Computed values

A neutral phosphorus-on-arsenic antisite defect in BaRh2AsP (I4mm) (25-atom cell, from the pure elements) was studied in PBEsol, where its E_form equals -0.43 eV.